Na2MgBr4 (space group Cmmm), wavelength: 589 by HSE06 with independent particles => absorption coefficient at 589 nm on HSE06's bands 0 per μm, electronic permittivity by independent particles on HSE06's bands 2.85, Abbe number on HSE06's bands 37.4